crystal	symmetry	functional	G [GPa]	Young's modulus (Y) [GPa]
orthorhombic La3ZnO6	Cmc21, no. 36	DFT-r2SCAN	37	99
monoclinic Y4Ni2GaGe4	C2/m, no. 12	DFT-r2SCAN	60	148
cubic HfTaRe2	Fm-3m, no. 225	DFT-r2SCAN	119	310
Rb2GeF6	P63mc	r²SCAN+rVV10	14	37
orthorhombic Bi24O33(PO4)2	P222, no. 16	DFT-r2SCAN	29	74
tetragonal Zr4AlGe	I422, no. 97	DFT-r2SCAN	74	183
tetragonal Mg2CdO3	I4/mmm, no. 139	r²SCAN+rVV10	88	222
monoclinic Sr2PdHg	P21/m, no. 11	r²SCAN+rVV10	16	42
LiOsF6	R-3	DFT-r2SCAN	19	43
Mg3Ga2Se6	R3	r²SCAN+rVV10	17	44
monoclinic Li2Ni3F8	C2/m, no. 12	r²SCAN+U	23	62
Th2SbN2	I4/mmm	DFT-r2SCAN	38	97